Computed values

Within r2SCAN+rVV10, with independent particles, Ni3Be2Si (P-3m1) (gap: HSE06, wavelength: 207, period: 100, width: 30, height: 150) is found to have an index of refraction of the film at 207 nm of 1.82 and a film k at 207 nm of 1.84.